Simulation summary

Q: What does HSEsol give for the SrCoZnP(101) surface (P4/nmm, tetragonal) (thickness t = 3.5 Å) (remark: doubtful)?
A: The work function Φ is 4.0 eV.

Task: estimate the DFT-HSE06 result for Pd6Bi5AsSb2 (P1) (far pair) (remark: doubtful: it includes the strain energy of another functional's geometry).
Answer: pair interaction energy E_int (negative values indicate attraction) -0.219 eV

Q: What does DFT-HSE06 give for the Hf2GaN(11-20) surface (R3m, rhombohedral) (thickness t = 9.5 Å) (remark: doubtful: it includes the strain energy of another functional's geometry)?
A: The E_surf is 2.0 J/m².

Q: What does DFT-PBEsol give for the LiAgSO4(100) surface (I-4, tetragonal) (thickness t = 12.7 Å)?
A: The E_surf is 0.3 J/m².

Task: estimate the DFT (LDA) result for the ordered Ga0.5Al1.5NP(010) surface (Cm, monoclinic) (thickness t = 5.2 Å).
Answer: ionization potential 5.5 eV

Q: What does DFT-r2SCAN give for the fluorite-type PtIn2(311) surface (thickness t = 9.6 Å)?
A: The work function Φ is 4.4 eV.

Q: What does DFT-HSE06 give for the RhCoPt2(11-20) surface (R-3m, rhombohedral) (thickness t = 6.7 Å) (remark: doubtful: it includes the strain energy of another functional's geometry)?
A: The E_surf is 2.0 J/m².

Task: estimate the HSE06+D3(BJ) result for a two-dimensional crystal of InSb2Se (R3m, rhombohedral) (N = 2 layers).
Answer: calculated band gap 0.0 eV

Task: estimate the r²SCAN+D3(BJ) result for the disodium cyanamide(100) surface (C2/m, monoclinic) (thickness t = 11.8 Å).
Answer: CBM depth below vacuum 1.3 eV

Task: estimate the DFT-PBEsol result for Ga substituting for Sn in HfNi6Sn (P4/mmm) (1 in 4) (remark: doubtful: the average over energy may be far from the value at the Fermi level itself, and can even change the other way).
Answer: density of states within about 0.4 eV of the Fermi energy 0.658 states/eV per atom

Task: estimate the SOGGA result for the point defect Hg_{Ag} (3-fold site) in Ag2BiO3 (Pnn2, orthorhombic) (1 of 8 replaced) (remark: doubtful: it includes the strain energy of another functional's geometry).
Answer: substitution energy E_sub 0.0 eV

Task: estimate the DFT-PBEsol result for AgAu5Zn3Ga6 (C2/m, monoclinic) (widely separated impurity pair).
Answer: density of states within about 0.4 eV of the Fermi energy 0.357 states/eV per atom and pair interaction energy E_int (negative values indicate attraction) -0.004 eV